Computed values

formula, symmetry, functional, average volume per atom [Å³ per atom]
Ta2SiP3, P-4m2, rev-vdW-DF2, 15